crystal & system & method & remark & energy change on moving Ge from the film's middle to the site, negative if favorable [eV per Ge] \\
\hline
unsupported 6-cation-layer Hf0.5Zr0.5O2 (-111) slab cleaved from the monoclinic P21/c phase & Hf and Zr in alternate planes, with 2 H2O taken up on each face, doped with 1 Ge for Hf per 44 Å² cell, dopants in the outermost cation layer at the face with the higher vacuum level before doping & one-shot HSE06 on r²SCAN+rVV10 orbitals and geometries & the same calculation in r2SCAN+rVV10 missed its lab check; includes a lasting rearrangement of the host & -0.674 \\